Calculated properties

LDA+SOC gives AlGa2N2Sb (P3m1) a DOS near EF (about ±0.2 eV) of 0.191 states/eV per atom. DFT-r2SCAN gives CsMnO6Os (P-31m) a formation enthalpy of -1.36 eV/atom. rev-vdW-DF2 predicts that a sheet of CrAsS4 (on the lattice of CrPS4) has a largest atomic spin magnetic moment of 2.690 Bohr magnetons. PET-MAD-S 1.6 (machine-learned potential) predicts that S6Sn3Te2Ti (P3m1) (remark: doubtful: it includes the strain energy of another functional's geometry) has a formation enthalpy of -0.61 eV/atom. PET-OMAD-S (machine-learned potential) gives Ag4InGa (Cmcm) (-1.5% biaxial strain in the (100) plane) a strain energy of 3.707 meV per atom and an average in-plane stress (tensile positive) of -2.295 GPa. rev-vdW-DF2 predicts that PtSe3TaTe (Cm) has a formation enthalpy of -0.45 eV/atom. DFT-HSE06 predicts that Cs3RbS2 (P-4m2) has a computed Eg (direct) of 2.839 eV and a reciprocal of the direction-averaged inverse hole effective mass of 2.127 mₑ. DFT-PBEsol gives Co12Mo2TiW (P-6m2) a DOS near EF (about ±0.4 eV) of 0.952 states/eV per atom. SevenNet-l3i5 (machine-learned potential) gives ScTe2 (Immm) a formation enthalpy of -1.01 eV/atom. DFT-PBEsol predicts that W9Cu (Cmmm) has a volume per atom of 15.3 Å3/atom. DFT-PBEsol gives CoWF6 (R-3) a magnetic moment of 0.12 Bohr magnetons per atom. DFT-r2SCAN predicts that Ge3Pd (Pmmn) has a volume per atom of 17.5 Å3/atom.